Formula & Space group & Case & Method & Remark & Result \\
\hline
ordered NbW$_{0.5}$Mo$_{2.5}$ & Imm2, orthorhombic & - & r²SCAN & - & calculated VBM–CBM gap 0.00 eV \\
Mo4S6TeSe & Pm & - & r²SCAN+rVV10 & doubtful: it includes the strain energy of another functional's geometry & formation enthalpy -0.90 eV atom⁻¹ \\
Co$_3$Ge$_3$MoSi & P1, triclinic & - & GGA-PBEsol & - & electronic DOS in a window of about ±0.2 eV centered on the Fermi energy 0.828 states/eV per atom \\
Ga$_4$MnNi$_5$ & P4/mmm, tetragonal & - & PBEsol+SOC & - & electronic DOS in a window of about ±0.2 eV centered on the Fermi energy 0.531 states/eV per atom; largest atomic spin magnetic moment 3.488 μ_B; largest absolute orbital contribution to an atom's magnetic moment 0.021 μ_B \\
C4H12Ge & Pnma & - & CHGNet 0.3.0+D3(BJ) (machine-learned potential) & - & average volume per atom 8.2 A^3/atom \\
CuMo$_8$ & I4/mmm, tetragonal & uniaxially strained by +1% along [110] & GGA-PBEsol & - & average volume per atom 15.0 A^3/atom \\
CN$_2$Nb$_2$W$_2$ & Imm2, orthorhombic & - & GGA-PBEsol & - & electronic DOS in a window of about ±0.2 eV centered on the Fermi energy 0.357 states/eV per atom \\
C$_3$H$_6$N$_8$ & P-1, triclinic & biaxial ε$_∥$ = +1%, (001) plane & r²SCAN+D4 & doubtful & directional harmonic mean hole mass ⟨1/m$_h$*⟩⁻¹ 2.980 m_e \\